Al1 La2 Pt4 Si3 [No. 21], In-on-Si substitution (InSi) (4-fold site), 1 in 9; DFT (r2SCAN); cell parameter a: 6.086 Å; b: 6.123 Å; cell parameter along the c axis: 10.14 Å; ⟨d_NN⟩ (dopant site, 4-fold coordination): 2.707 Å; volumetric strain based on volume per atom: 1.915 %
Co3 Ni3 Pd1 [No. 146], Cd-on-Pd substitution (CdPd), 1 in 4; DFT (r2SCAN); cell parameter a: 6.679 Å; cell parameter along the c axis: 6.207 Å; ⟨d_NN⟩ (dopant site, 12-fold coordination): 2.601 Å; volumetric strain based on volume per atom: 1.067 %
Ge1 Si2 [No. 38], Bi-on-Ge substitution (BiGe) (next to 1 Ge and 3 Si), 1 in 12; DFT (r2SCAN); cell parameter a: 12.95 Å; b: 3.939 Å; cell parameter along the c axis: 10.88 Å; ⟨d_NN⟩ (dopant site, 4-fold coordination): 2.666 Å; volumetric strain based on volume per atom: 2.411 %
InGa2AlAs4 [Pmm2], Fe substituting for Ga (site 1 of 2), 1 in 8; DFT (r2SCAN); cell parameter a: 4.081 Å; b: 4.083 Å; cell parameter along the c axis: 11.57 Å; ⟨d_NN⟩ (dopant site, 4-fold coordination): 2.438 Å; volumetric strain based on volume per atom: -0.127 %